Computed values

We ran an optimally tuned hybrid (PBE-based, with a spin-orbit correction) on tetragonal lithium indate and found that its calculated optimally tuned hybrid-functional separation between the lowest direct gap and the fundamental gap is 0.79 eV. We ran r2SCAN+rVV10 on Ga2MoO6 [P42/mnm] and found that its net spin moment is 0.00 μB per atom. We ran DFT (r2SCAN) on MgPt3Ga3 [R-3] and found that its resistivity ρ at 300 K is 27.3 micro-ohm cm. We ran DFT (r2SCAN) on orthorhombic nickel digermanide (NiGe2) [Cmce, orthorhombic] and found that its bulk modulus is 124 GPa. We ran DFT (r2SCAN) on Li4LaGe2 [P42/mnm] and found that its volume is 19.5 Å^3/atom. When monoclinic MgO4Zn3 [Cm, monoclinic] is calculated with harmonic phonons in HSE06 (as a correction to r2SCAN's), the per-axis RMS thermal displacement of O atoms at 298 K from HSE06 is 0.08 angstrom and the average O phonon frequency (HSE06) is 453 1/cm. When HgMoN2 [P63mc] is calculated with r2SCANh, the net spin moment is 0.00 μB per atom. When Zn3In2Te6 [R3] is calculated with r2SCAN+rVV10, the calculated density is 5.71 g/cc, the energy relative to the most stable decomposition products is 19 meV/atom and the cohesive energy is 2.78 eV/atom. When Na5InS4 [P21/m] is calculated with AMSET without the carriers' screening of phonons (r2SCAN's bands fitted to HSE06's, with spin-orbit coupling), the fraction of electron scattering due to polar phonons in the pure crystal at 600 K is 100 %, the n-type power factor anisotropy at 600 K (AMSET, best-axis peak over worst-axis value at the same doping) is 1.3, the peak n-type thermoelectric power factor S²σ at 600 K along the most favorable axis, from AMSET is 1.9 μW/(cm K²), the n-type electrical conductivity from AMSET at a carrier density of 10¹⁹ cm⁻³ and T = 600 K is 23 S/cm and the electron mobility at n = 10¹⁹ cm⁻³ and 600 K (AMSET) is 15 cm²/Vs. We ran DFT (r2SCAN) on tetragonal Ni4P2Ti [P4_2/mnm, tetragonal] and found that its maximum on-site magnetic moment is 0.29 Bohr magnetons, its spontaneous magnetization is 0.10 T, its magnitude of the spin polarization at the Fermi level is 0.00 % and its energy of the lowest non-ferromagnetic order relative to the ferromagnetic state is 6 meV per magnetic atom. We ran DFT (r2SCAN) on orthorhombic Au2GaNa [Pnma, orthorhombic] and found that its calculated density is 10.37 g/cc, its energy relative to the most stable decomposition products is 13 meV/atom, its cohesive energy is 3.04 eV/atom and its DOS at the Fermi level is 0.30 per eV per atom. We ran DFT (r2SCAN) on rhombohedral PS2Zr2 [R-3m, rhombohedral] and found that its intraband plasma energy at the r2SCAN level is 3.45 eV, its 300 K resistivity of 8-nm-wide square nanowires calculated with the r²SCAN functional is 84.0 micro-ohm cm, its phonon contribution to the resistivity at 77 K (Ziman formula, r2SCAN meta-GGA) is 18.15 micro-ohm cm, its electron transport lifetime τtr at 300 K (Drude model, r2SCAN) is 4.0 fs, its temperature coefficient of resistivity (TCR) due to electron-phonon scattering at 300 K is 0.359 % per K and its ρ_max/ρ_min over crystal directions in r2SCAN is 15.10. We ran strained cells' stresses (r2SCAN+rVV10) on Zn2SiSe4 [I-42m] and found that its P-wave modulus (AMSET input) is 79 GPa. When monoclinic arsenenic acid (HAsO3) [P2_1/c, monoclinic] is calculated with HSE06+D3, the HSE06 lattice thermal conductivity in the a direction at 300 K from the phonon BTE is 3.32 W/mK, the lattice thermal conductivity along the b axis at 300 K from the Boltzmann transport equation with HSE06 is 2.59 W/mK, the BTE-predicted c-direction phonon thermal conductivity κph at 300 K in HSE06 is 15.92 W/mK, the four-phonon scattering rate normalized to the total rate for heat-carrying phonons at 300 K (BTE at the HSE06 level) is 26.0 %, the lattice thermal conductivity along the most conductive direction at 300 K from the Boltzmann transport equation with HSE06 is 15.93 W/mK and the mean free path above which phonons carry half of the heat at 300 K (Boltzmann transport, HSE06) is 31.2 nm. When the chalcopyrite copper aluminium ditelluride (101) surface is calculated with DFT (r2SCAN), the surface energy is 0.43 J/m2. When the tetragonal CuPd6Zr (110) surface [P4/mmm, tetragonal] is calculated with DFT (r2SCAN), the surface energy is 1.83 J/m2. When cubic Se8Tb7 [Fm-3m, cubic] is calculated with DFT (r2SCAN) (remark: 4f moments left out), the net spin moment is 0.00 μB per atom. When orthorhombic FeO7SbY2 [Imma, orthorhombic] (temperature: 300) is calculated with hybrid DFT (HSE06), the four-phonon scattering rate normalized to the total rate for heat-carrying phonons at 300 K (BTE at the HSE06 level) is 18.4 % and the mean free path above which phonons carry half of the heat at 300 K (Boltzmann transport, HSE06) is 10.4 nm. We ran r2SCAN's bands fitted to HSE06's (with spin-orbit coupling) on rhombohedral Rh2S3Sn3 [R-3, rhombohedral] and found that its SOC-included HSE06 gap of the input bands is 1.02 eV. We ran hybrid DFT (HSE06) on dolomite-type B2BaO6Sn and found that its calculated minimum direct band gap is 6.02 eV, its calculated Eg^SOC is 5.73 eV, its calculated density is 4.81 g/cc and its energy relative to the most stable decomposition products is -17 meV/atom. When orthorhombic AsInSi [Imm2, orthorhombic] is calculated with r2SCAN+rVV10, the BTE-calculated LTC along the a axis at 300 K using r2SCAN is 22.25 W/mK, the component of the lattice thermal conductivity tensor along b at 300 K (DFT-r2SCAN, BTE) is 14.40 W/mK, the lattice thermal conductivity κL in the c direction at 300 K from the phonon BTE with the r2SCAN functional is 17.17 W/mK, the phonon mean-free-path at a normalised accumulated thermal conductivity of 0.5 at 300 K (Peierls–Boltzmann equation, r²SCAN) is 219.8 nm, the direction-averaged phonon thermal conductivity of the isotopically pure crystal at 300 K from the Boltzmann transport equation with r2SCAN is 18.05 W/mK and the four-phonon (4ph) share of scattering among the phonons responsible for heat transport at 300 K from the Peierls–Boltzmann equation in r2SCAN is 13.7 %. We ran r2SCAN, from the optical spectrum on FeB-type hafnium monosilicide and found that its conduction-electron plasma energy is 2.99 eV. We ran hybrid DFT (HSE06) on Ca7W4O19 [C2/m] and found that its calculated minimum direct band gap is 4.25 eV, its calculated density is 6.01 g/cc and its energy relative to the most stable decomposition products is 89 meV/atom. We ran DFT (r2SCAN) on 1:2 ordered perovskite barium magnesium niobium oxide and found that its calculated density is 6.19 g/cc, its energy relative to the most stable decomposition products is -57 meV/atom and its cohesive energy is 6.28 eV/atom. Experimentally, Ba3MgNb2O9 (P-3m1) has a density of 6.236 g/cm³ (1:2 ordered hexagonal perovskite, theoretical density from lattice parameters).